First-principles data

Q: What does r²SCAN on r²SCAN+rVV10 geometries give for a C atom (in C6H14N; bonded to H, N and 2 C; one of 2 alike) of the adsorbed product of the step Ge-H* + SiH3(NiPr2) → Ge-NiPr2* + SiH4 on Ge(100)-(2×1), with one H on each dimer atom (coverage 0.78 per nm²) (remark: the product may have lower forms)?
A: The net Bader charge of the carbon atom in the ground state is 0.47 e, the q_Bader(C) with the core hole (hole charge included) is -0.69 e, the Bader electron gain ΔN of the adsorbate in response to core ionization (overestimates the transferred charge) is 0.22 and the spread of the C 1s initial-state shifts across like atoms (highest minus lowest) is 0.08 eV.

Q: What does r²SCAN on r²SCAN+rVV10 geometries give for a C atom (bonded to O and Cr, and to O of the surface) of intact adsorbed Cr(CO)6 on OH-terminated m-HfO2(-111) (terminal OH: 2.3 nm⁻², bridging OH: 2.3 nm⁻²) (surface coverage 0.76 nm⁻²) (remark: a bond of the surface opens)?
A: The net Bader charge of the carbon atom in the ground state is 1.27 e.

Q: What does DFT-r2SCAN give for the carbon–calcium complex (C_O–Ca_Al) in α-Al2O3 (#167) (charge +1, atom: C with 2 O at 1.51 to 1.56 Å, 2 Al at 1.92 to 1.93 Å and 1 Ca at 2.46 Å, part of the defect)?
A: The net Bader charge on C in the ground state is -0.52 e.

Task: estimate the DFT-r2SCAN result for the magnesium–fluorine complex (Mg_Si–F_i) in 4H-SiC (4H polytype, charge -1, on the Si site with 4 C at 1.88 to 1.89 Å, atom: C with 1 F at 1.44 Å and 3 Si at 1.87 to 1.88 Å, 1.4 Å from the defect).
Answer: net Bader charge on C in the ground state -1.50 e and Δq_Bader(C) relative to the pristine bulk 1.23 e